Simulation summary

Formula & Method & Remark & Log10 of the doping limit per cm³ \\
\hline
aluminum-doped 4H-SiC with a doping concentration of 10^18.3 cm⁻³, annealed at 1200 °C after growth at 2200 °C, an anion share of 1 and a hydrogen pressure of 10^−1 bar & our DFT code (r2SCAN) & hydrogen from H2 or its compound with the anion, whichever gives it the lower chemical potential; in holes, at the solubility limit & 20.65 \\
Ga-doped Ge (10^20.33 cm⁻³) grown at 900 °C & VASP (PBEsol with hybrid band edges) & in holes, at the solubility limit & 20.67 \\
GaSe grown at 600 °C (anion share 0.8) with Zn at a doping level of 10^16.65 cm⁻³ & VASP (PBEsol with hybrid band edges) & in holes, at the solubility limit & 15.26 \\
SnS, doped with 10^19.42 cm⁻³ Na and 10^20.7 cm⁻³ Ge, grown at 200 °C with anion share 1 & HSE (33% exact exchange) defect energies in mass action & in holes, at the solubility limit & 17.53 \\
WS2, doped with 10^18 cm⁻³ Ta and 10^19.3 cm⁻³ Cl, grown at 650 °C with anion share 0.3 & our DFT code (r2SCAN) & in holes, at the solubility limit & 0.6634 \\
ZnTe grown at 1000 °C (anion share 0.2) with P at a doping level of 10^17.75 cm⁻³ & VASP (PBEsol with hybrid band edges) & in holes, at the solubility limit & 19.37 \\